Simulation summary

Within r2SCAN+rVV10, a tetragonal PbZr0.5Ti0.5O3(001) thin film (space group P4mm) with vanadium (001) top and bottom electrodes shorted together (17 cation planes thick, ending in (Zr,Ti)O2, ordered alloy, bcc V strained to fit the film, abrupt single-domain model, at the interface that the polarization points away from) (remark: not checked against measurements; the electrode is strained by up to 5.3%) is found to have an area-normalised count of contacts from film oxygen to electrode vanadium of 12.6 per nm², a minimum O(film)–V(electrode) interatomic distance d_min of 1.91 angstrom, a mean contact distance between the film's oxygen and the electrode's vanadium atoms of 1.92 angstrom, an area-normalised count of contacts from film titanium to electrode vanadium of 12.6 per nm², a minimum Ti(film)–V(electrode) interatomic distance d_min of 3.05 angstrom and a mean contact distance between the film's titanium and the electrode's vanadium atoms of 3.06 angstrom.